First-principles data

## monoclinic Cu₂CrScO₄ (C2/m)
DFT (PBEsol) results
remark: doubtful
hole conductivity effective mass (directional harmonic mean): 5.809 mₑ

## rhombohedral Pb₃Sn₂S₃Se₂ (R3m)
hybrid DFT (HSE06) results
remark: doubtful
hole conductivity effective mass (directional harmonic mean): 0.095 mₑ

## LiHfRhPb (F-43m)
DFT (PBEsol) results
hole conductivity effective mass (directional harmonic mean): 0.560 mₑ
G_Hill: 59.23 GPa
polycrystalline Young's modulus (Hill): 154.4 GPa
c11: 180.6 GPa
c12: 105.7 GPa

## rhombohedral Zr₂Pt₂GeSi (R3m)
DFT (r2SCAN) results
hole conductivity effective mass (directional harmonic mean): 0.407 mₑ